Simulation summary

amorphous InGaZnO4, In atom (bonded to 4 O and 1 H; to 6 O without the defect; 1.85 Å from the defect) at interstitial H (charge -1; as H on metal; nearest metals Zn at 1.8 Å, In at 1.8 Å, In at 2.6 Å, In at 3.2 Å and Ga at 3.3 Å) by LAK on r²SCAN geometries (remark: such values missed their lab check, which had only other elements; a learned potential made the glass; usually not the lowest form at this charge; includes a lasting rearrangement of the glass) → ¹¹⁵In quadrupolar coupling constant C_Q 149 MHz
a-In–Ga–Zn–O with cation ratio In:Ga:Zn = 3:1:1, In atom (bonded to 5 O; 2.99 Å from the defect) at interstitial H (charge -1; as a hydroxyl; nearest metals Ga at 2.5 Å, In at 2.7 Å, In at 3.0 Å, In at 3.0 Å and In at 3.3 Å) by LAK on r²SCAN geometries (remark: such values missed their lab check, which had only other elements; a learned potential made the glass; it may ionize in a larger cell; metals trap two of the electrons, and in HSE06 such forms are almost never as stable as charge +1; includes a lasting rearrangement of the glass) → ¹¹⁵In quadrupolar coupling constant C_Q 188 MHz
amorphous In-Ga-Zn oxide (In:Ga:Zn = 3:1:2), In atom (bonded to 5 O; 3.93 Å from the defect) at interstitial H (charge -1; as H on metal; nearest metals Zn at 1.7 Å, In at 1.9 Å, Ga at 2.4 Å, Zn at 3.2 Å and In at 3.3 Å) by LAK on r²SCAN geometries (remark: such values missed their lab check, which had only other elements; a learned potential made the glass; usually not the lowest form at this charge; the sign means little, as η is near 1) → ¹¹⁵In quadrupolar coupling constant C_Q 126 MHz
a-In-Ga-O (cation ratio In:Ga = 3:1), In atom (bonded to 5 O and 1 H; to 6 O without the defect; 2.06 Å from the defect) at an O vacancy holding one H (charge +1; as H on metal; the missing O was bonded to 1 In and 2 Ga; nearest metals Ga at 1.8 Å, Ga at 2.2 Å, In at 2.3 Å, In at 3.2 Å and Ga at 3.2 Å) by HSE06 on r²SCAN geometries (remark: such values missed their lab check, which had only other elements; a learned potential made the glass) → ¹¹⁵In quadrupolar coupling constant C_Q 205 MHz
a-In–Ga–Zn–O with cation ratio In:Ga:Zn = 10:1:1, In atom (bonded to 6 O at 2.11 to 2.32 Å), undefected host, quenched structure no. 1 by HSE06 on r²SCAN geometries (remark: such values missed their lab check, which had only other elements; a learned potential made the glass) → ¹¹⁵In quadrupolar coupling constant C_Q 188 MHz
amorphous In-Ga-Zn oxide (In:Ga:Zn = 2:1:1), In atom (bonded to 6 O at 2.06 to 2.21 Å), defect-free, quenched sample 4 by HSE06 on r²SCAN geometries (remark: such values missed their lab check, which had only other elements; a learned potential made the glass) → ¹¹⁵In quadrupolar coupling constant C_Q -161 MHz